DFT results

| compound | space group | method | remark | result |
|---|---|---|---|---|
| Sc3Zn4Si2 | No. 189 | PBEsol | without LO-TO splitting | top zone-centre optical mode 349 cm^-1 |
| B7P2N3Sb2 | No. 160 | LDA | - | calculated energy band gap 0.00 eV |